First-principles data

Cr on La's site in hexagonal La2O3 in P-3m1 (charge +1, spin 1, about C3v symmetry, nucleus: La with 7 O at 2.36 to 2.67 Å, 3.98 Å from the atom with the most spin, mean of 6 alike) was studied in HSE06 (remark: hardly checked against measurements for such a metal; the isotropic part lacks core polarization), where its isotropic ¹³⁹La hyperfine coupling a equals -0.87 MHz and its axial ¹³⁹La hyperfine coupling b (A∥ = a + 2b) equals -0.33 MHz.

Within DD-PBE0 on HSE06 geometries, La replacing Hf complexed with Ti replacing Hf in HfO4Zr in Pc (polar orthorhombic phase, Hf and Zr in alternate (001) planes, charge 0, spin 1/2, about C1 symmetry, nucleus: La with 8 O at 2.21 to 3.00 Å, part of the defect, 4.7 Å from the atom with the most spin) (remark: hardly checked against measurements for such a metal; a lower, rearranged state exists; the isotropic part lacks core polarization) is found to have an isotropic ¹³⁹La hyperfine coupling a of 22.6 MHz and an axial ¹³⁹La hyperfine coupling b (A∥ = a + 2b) of 11.0 MHz.

Within r2SCAN on HSE06 geometries, La on Hf's site next to Si on Hf's site in HfSiO4 in I41/amd (charge -2, spin 1/2, about C1 symmetry, nucleus: La with 8 O at 2.29 to 2.46 Å, part of the defect, 3.29 Å from the atom with the most spin) (remark: the isotropic part lacks core polarization) is found to have an isotropic ¹³⁹La hyperfine coupling a of 6.84 MHz and an axial ¹³⁹La hyperfine coupling b (A∥ = a + 2b) of 0.84 MHz.

La replacing Zr complexed with an O vacancy in monoclinic O2Zr in P2_1/c (charge +2, spin 1/2, on the O site with 3 Zr at a mean 2.09 Å, about C1 symmetry, nucleus: La with 7 O at 2.24 to 3.00 Å, part of the defect, 3.29 Å from the atom with the most spin) was studied in PBEsol on HSE06 geometries (remark: the isotropic part lacks core polarization), where its isotropic ¹³⁹La hyperfine coupling a equals -6.64 MHz and its axial ¹³⁹La hyperfine coupling b (A∥ = a + 2b) equals 1.62 MHz.